compound & space group & case & functional & remark & result \\
\hline
In5N4As & I-4m2 & - & PET-OMAD-S (machine-learned potential) & - & bulk elastic modulus 108 GPa \\
Nb$_2$GaC & R$\bar{3}$m, rhombohedral & - & AM05 & - & electronic DOS in a window of about ±0.2 eV centered on the Fermi energy 0.448 states/eV per atom; mean Fermi speed 4.803 10⁵ m/s \\
VNi$_2$Ag & P4/mmm, tetragonal & on the lattice of VPd2Ag & PET-OMat-S (machine-learned potential) & without LO-TO splitting & highest phonon wavenumber at q = 0 (without LO–TO splitting) 216 1/cm \\
Ca$_2$AuO$_2$Br & R$\bar{3}$m, rhombohedral & -3% biaxial strain in the (0001) plane & r²SCAN+D3(BJ) & - & average electronic part of the relative permittivity 4.165; polarization-averaged long-wavelength refractive index 2.041; birefringence (n$_e$ − n$_o$) -0.065 \\